Calculated properties

## GaP (F-43m) with 6.25% of the P atoms replaced by Te (1.5×10²¹ cm⁻³), periodic charge-neutral doping, pristine r2SCAN lattice constants, SOC not included
r²SCAN results
remark: not checked against measurements; the sampled k-points may miss some valleys
Fermi level above the conduction band edge (undoped host with as many electrons in jellium): 0.313 eV

## gas-phase dissociative ionization e⁻ + SiEt(NMe2)2 → SiEt(NMe2)⁺ + NMe2 + 2 e⁻
CCSD(T)//ωB97X-D3(BJ) results
remark: not checked against measurements
thermochemical threshold energy at 0 K: 9.77 eV

## a-InGaZnO (In:Ga:Zn = 2:1:3), Ga atom (bonded to 4 O; 3.85 Å from the defect) at an O vacancy (charge 0; the missing O was bonded to 2 In and 1 Zn; nearest metals Zn at 1.3 Å, In at 2.1 Å, In at 2.2 Å, Ga at 2.9 Å and Ga at 3.0 Å)
HSE06 on r²SCAN geometries results
remark: such values missed their lab check; a learned potential made the glass
quadrupole coupling C_Q of ⁷¹Ga: -7.9 MHz

## AB-type thermal ALD of Rh on Rh(111) (A = [RhCl(CO)₂]2, B = CH₃CH₂OH), doses: 10 Pa for 2 s then 100 Pa for 10 s, with 5 s purges
a mean-field microkinetic model on r²SCAN+rVV10//rev-vdW-DF2 (worse than guessing on published processes) results
remark: this model missed its lab check; the model has no sink for the precursor's carbon, so any that stays limits growth; the slab's lower magnetic state isn't used; unlimited, CVD-like growth from an endless supply of gas
net Rh growth per cycle (400 °C): 15 atoms/nm²

## GaAs(110), with one OH on each top Ga and one H on each top As, etch step *Ga + *OH + HCl(g) + H2O(g) → *Ga-Cl + H2O(g) + H2O(g) (HCl turning OH into H2O, with H2O as the proton's relay), 1.35 nm² cell
HSE06-D3(BJ)//r²SCAN+rVV10 results
remark: not checked against measurements; a higher saddle may lie on the way; a lower path may exist; the saddle covers only a later part of the step; the saddle may be that of another motion; the surface is metastable, as it has a lower form
activation barrier (from the start of the path): 0.30 eV
transition-state energy (relative to the separated reactants): -1.22 eV

## electron-impact ion-pair formation from gas-phase AlH(NiPr₂) giving Al(NiPr₂)⁺ and H⁻
CCSD(T)//ωB97X-D3(BJ) results
remark: not checked against measurements
thermochemical threshold energy at 0 K: 8.53 eV

## Ga1 In1 O4 Zn1 (space group P2/m), interstitial F atom complexed with W on the In site, ordered cation arrangement, at the In site with 6 O nearest neighbours, mean distance 2.19 Å, net magnetization 0 μB in charge state +2 and 1 μB in charge state +1, metastable structure in charge state +1
HISS + one-dimensional multiphonon theory with HSE06 coupling results
remark: from an extrapolated curve; near or past the s-wave limit, so it only shows fast capture; such values missed their lab check badly, and real capture can be far faster
direct multiphonon capture cross-section at 300 K (electron capture at charge +2): 1.9e-13 cm²

## a-Ga-Zn-O (cation ratio Ga:Zn = 5:1), O atom (bonded to 2 Ga and 1 Zn; 3.24 Å from the defect) at an O vacancy holding one H (charge +1; as H on metal; the missing O was bonded to 3 Ga; nearest metals Ga at 1.7 Å, Ga at 2.7 Å, Ga at 2.8 Å, Ga at 3.1 Å and Ga at 3.4 Å)
r²SCAN results
remark: not checked against measurements; a learned potential made the glass; without the cell's charged background, about 0.2 eV higher per unit of positive charge; with the core hole its sign may differ
initial-state O 1s binding-energy shift (relative to its element's mean in the defect-free film): -0.02 eV
initial-state O 1s binding-energy shift (relative to the same atom without the defect): 0.08 eV

## NbSi2 (space group P6222), Li on Nb's site, rich limits set by the pure elements or spontaneous vacancies, ignoring other compounds
PBEsol on r²SCAN geometries results
remark: not checked against measurements
solution energy (Nb-rich, Li from bulk Li): 2.51 eV
solution energy (Si-rich, Li from bulk Li): 0.53 eV

## CC(O)CHC(CF)O* on Al/Cu-terminated η2-CuAl(001), Miller indices in the b < c < a setting
r²SCAN+rVV10//rev-vdW-DF2 results
remark: the same calculation in rev-vdW-DF2 missed its lab check; the surface itself rearranges; some starts fell apart, so it may be short-lived
formation energy (against CH4(g), H2O(g), HF(g) and H2(g)): 7.82 eV

## F interstitial at the Si-terminated NiSi₂(111)–N-terminated TiN(111) coincidence interphase boundary, Γ = 1/0.88 atoms/nm², 7:12 interface supercell, twisted by 10.9°, TiN lattice strained -2.8% and -2.8%
GGA-PBEsol results
remark: the same calculation in r2SCAN missed its lab check; an idealized interface, with no sites tried inside the TiN; the fracture surfaces are metastable; the conductor would break within itself first
Rice-Wang change in the work of separation per solute atom (negative if embrittling) (solute on the TiN fracture surface): -0.79 eV

## Mo (space group Im-3m), cleavage through a sheet of interstitial F in the (100) plane, 2.52 F per nm² or 1 per 4 primitive cells of the plane, neutral cell, cut between atomic planes 1.58 Å apart
r²SCAN results
remark: r2SCAN probably overstates the clean faces' magnetism
rigid separation energy (at a rigid opening of 0.25 Å): 0.311 J/m²
rigid separation energy (at a rigid opening of 0.45 Å): 0.831 J/m²
rigid separation energy (at a rigid opening of 0.65 Å): 1.435 J/m²
rigid separation energy (at a rigid opening of 0.9 Å): 2.181 J/m²
rigid separation energy (at a rigid opening of 1.4 Å): 3.406 J/m²
rigid separation energy (at a rigid opening of 2.2 Å): 4.517 J/m²

## α-cristobalite SiO2(101) with 4.9 single silanols per nm², band of the torsion of OH bonded to Si (one mode per cell) at the reacting site after the step Mg-O-H* + Hf(NMe2)4 → Mg-O-Hf(NMe2)3* + HNMe2 (earlier: MgCp2 binds at O-H and loses Cp as CpH, then H2O replaces the grafted group's Cp with OH, releasing CpH), 1.6 nm² cell
r²SCAN+rVV10 results
remark: such values missed their lab check in r2SCAN+rVV10; the product may have lower forms
harmonic wavenumber: 961 cm-1

## hydroxylated (111) surface of bixbyite-type In₂O₃ with a bridging OH coverage of 3.4 nm⁻², surface In atom (bonded to 5 O; 1.5 Å below the adsorbate-free surface's top heavy atom) beside the adsorbed product of the step O-H* + GaMe3 → O-GaMe2* + CH4, coverage 0.56 × 10¹⁴ cm⁻²
r²SCAN ΔSCF on r²SCAN+rVV10 geometries results
remark: its lab check passed, but had no case like this; its calibration, in a metal, may not carry over; the product may have lower forms
core-level In 3d5/2 binding energy (from the vacuum level of the adsorbate-free surface, calibrated to one measured line): 448.75 eV

## bare TiC(100), ordered monolayer of the carboxylic acid C9H18O2 (R-COOH → RCOO* + ½ H2, R = octyl)
optB88-vdW on rev-vdW-DF2 geometries results
remark: this kind of calculation missed its lab check
packing density with the lowest energy per molecule (out of 3.57, 4.29 and 5.36): 4.29 molecules/nm²

## bare Cu(110), ordered monolayer of the carboxylic acid C13H26O2 (R-COOH → RCOO* + ½ H2, R = dodecyl)
optB88-vdW on rev-vdW-DF2 geometries results
remark: this kind of calculation missed its lab check
packing density with the lowest energy per molecule (out of 3.72, 4.46 and 5.58): 4.46 molecules/nm²

## HfSiO4 (space group I41/amd), Al on Si's site next to a vacancy of O, charge +1, Cs symmetry, local vibrational mode: the 2nd highest of 2, mostly of atoms other than the defect's Al, in a phonon gap
HSE06 at r²SCAN's lattice results
remark: its lab check passed, but had no case like this
harmonic wavenumber: 847 cm-1

## amorphous GeSe, reaction Ge-Ge + NH3 → Ge-NH2 + H-Ge of one molecule with one Ge-Ge bond, lowest found in a search over such bonds
r²SCAN on r²SCAN+rVV10 geometries results
remark: barely checked against measurements; a learned potential made the glass; probably about 0.2 eV too low, to judge by coupled cluster on molecules
transition-state energy (relative to the free gas and the empty glass): 1.26 eV

## H_O in the Ru(0001)/a-Al₂O₃/Ru(0001) stack, interface #1, 8.1 Å from the electrode's outermost atomic layer, in amorphous Al₂O₃, CN = 3 (Al), 10.5×10¹³/cm²
HSE results
remark: one site in one model; includes another atom's leaving its site; the charge is unsure; run without spin
charge state at the electrode's Fermi level: 1 e

## Si₀.₂₅Ge₀.₇₅(001) slab with 2×1 reconstruction and H passivation of the remaining surface sites, band of the wag of BH2 bonded to two Si (one mode per cell) at the reacting site after the step B2H6(g) → BH3* + BH3(g) (at the two atoms of one dimer (bare Si and bare Si)), 2.5 nm² supercell
GGA-PBEsol results
remark: not checked against measurements; the product may have lower forms; rough, from few k-points
infrared intensity (per cell, summed over both in-plane directions): 23 km/mol

## Cl substituting for Si at the coincidence interface of C54 TiSi2(001) with N-terminated wurtzite AlN(000-1), one solute atom per 0.79 nm², matched at 4:9 surface cells, rotated by 0.1°, AlN strained by 2.5% and 1.9%, with a the shortest axis and c the longest
RPBE results
remark: the same calculation in r2SCAN missed its lab check; an idealized interface, with no sites tried inside the AlN; may depend strongly on the coverage; the conductor would break within itself first; the fracture surfaces are metastable; includes a transfer of charge that parted faces wouldn't have
Rice-Wang change in the work of separation per solute atom (negative if embrittling) (solute on the AlN fracture surface): -0.36 eV

## a-InGaZnO (In:Ga:Zn = 5:1:6), In atom (neighbours O at 2.18, 2.23, 2.24, 2.25 and 2.30 Å; H at 1.77 Å; nearest metal Zn at 2.96 Å; 1.77 Å from the defect) at interstitial H (charge -1; as H on metal; nearest metals In at 1.8 Å, In at 1.9 Å, In at 2.8 Å, Ga at 3.1 Å and In at 3.5 Å)
r²SCAN ΔSCF results
remark: not checked against measurements; a learned potential made the glass; usually not the lowest form at this charge; includes a lasting rearrangement of the glass; without the cell's charged background, about 0.2 eV higher per unit of positive charge
core-level In 3d binding-energy shift (relative to its element's mean in the defect-free film): -0.28 eV

## bulk InSb (F-43m) in which 3.12% of the antimony sites are occupied by selenium (impurity density 4.5×10²⁰ cm⁻³), ordered neutral dopants, r2SCAN+rVV10 lattice parameters of the pristine host, spin-orbit coupling neglected
TASK on r²SCAN geometries results
remark: the same calculation in HSE06 missed its lab check
rise of the absorption edge (undoped host with as many electrons in rigid bands): 1.089 eV
optical effective mass (undoped host with as many electrons in rigid bands): 0.192 m_e
unscreened plasma energy (undoped host with as many electrons in rigid bands): 1.80 eV

## one additional N atom incorporated in an amorphous TaC matrix, mean across simulation boxes, uncorrected for zero-point motion
PBEsol on rescaled r²SCAN geometries results
remark: not checked against measurements; the glass itself settled at a site, which makes this unsure; a cell of the glass isn't fully settled; a most stable site has a host atom moved to another place, and a lower one may have been missed; a site's energy may be too low, if the glass itself settled; a learned potential made the glass
solution energy at the most stable site (per atom, from N2 gas): -2.07 eV

## NH₃-mediated In–O bond hydrolysis in In(OH)₂(H₂O)–OIn(OH)₂(H₂O) (In₂O₃ cluster model) in water, microsolvated by 3 additional H2O, c(etchant) = 1 mol/L, bond hydrolysis
PBE0-D3(BJ)/SMD//B3LYP-D4 results
remark: this method missed its lab check; in ωB97M-V/SMD it lies below a neighboring minimum, so is no barrier from that side; includes the metal's uptake of water; the metal may hold too few waters; forms with a further bridge, which can be much lower, were left out
Gibbs energy of the transition state relative to the separated reactants (In-O breaks, 25 °C): -14.4 kJ/mol

## HfO2 (space group Pca21), Si on Hf's site next to Ta on Hf's site, charge +1, C1 symmetry, local vibrational mode: the highest of 3
PBEsol at r²SCAN's lattice results
remark: its lab check passed, but had no case like this; the structure may be metastable in r2SCAN
harmonic wavenumber: 815 cm-1

## W2N (space group I41/amd), Fe migration by the interstitial mechanism
optB86b-vdW on r²SCAN geometries results
remark: not checked against measurements; the host's order may not be its lowest; a lower, disordered structure isn't counted
migration barrier (in all three dimensions): 1.64 eV
solution energy at the highest saddle (against bulk Fe): 5.28 eV

## pre-reactive complex for gas-phase ligand exchange between Sc(C₂H₅)Br₂ and Zn(C₂H₅)₂ to form Sc(C₂H₅)₂Br and Zn(C₂H₅)Br, S = 0
ωB97M-V//ωB97X-D3(BJ) results
remark: not checked against measurements
enthalpy at 298 K relative to the separated reactants: -125.0 kJ/mol

## hexagonal GaN, Mn on the Ga site complexed with As on the N site, charge +2, spin 1, about C3v symmetry, nucleus: Ga with 4 N at 1.94 to 1.98 Å, 4.75 Å from the atom with the most spin
HSE results
remark: the isotropic part lacks core polarization
principal ⁶⁹Ga hyperfine value (smallest in size): 2.09 MHz
principal ⁶⁹Ga hyperfine value (middle in size): 2.09 MHz
principal ⁶⁹Ga hyperfine value (largest in size): 3.68 MHz

## a-InGaZnO (In:Ga:Zn = 2:1:1), In atom (bonded to 5 O and 1 H; to 6 O without the defect; 1.94 Å from the defect) at an O vacancy holding one H (charge +1; as H on metal; the missing O was bonded to 3 In; nearest metals In at 1.9 Å, In at 2.1 Å, In at 2.3 Å, In at 3.1 Å and Ga at 3.3 Å)
r²SCAN results
remark: not checked against measurements; a learned potential made the glass; without the cell's charged background, about 0.2 eV higher per unit of positive charge; with the core hole its sign may differ
initial-state In 1s binding-energy shift (relative to its element's mean in the defect-free film): -0.02 eV
initial-state In 1s binding-energy shift (relative to the same atom without the defect): 0.71 eV

## a-InGaZnO (In:Ga:Zn = 1:1:2), Zn atom (bonded to 4 O; 3.20 Å from the defect) at an O vacancy (charge +2; the missing O was bonded to 1 In, 1 Ga and 1 Zn; nearest metals In at 2.2 Å, Ga at 2.3 Å, Zn at 2.4 Å, Zn at 3.2 Å and Zn at 3.3 Å)
LAK on r²SCAN geometries results
remark: such values missed their lab check; a learned potential made the glass; the sign means little, as η is near 1
quadrupole coupling C_Q of ⁶⁷Zn: 31.9 MHz

## bare MgO(100), N atom (bonded to C and W) of intact adsorbed W(NtBu)2(NMe2)2, coverage 0.57 per nm²
HSE06 ΔSCF on r²SCAN+rVV10 geometries results
remark: not checked against measurements; less sure, as electrons probably drifted into a level that the hole pulls down
core-level N 1s binding-energy shift (relative to N bonded to C and W in gaseous W(NtBu)2(NMe2)2): -0.48 eV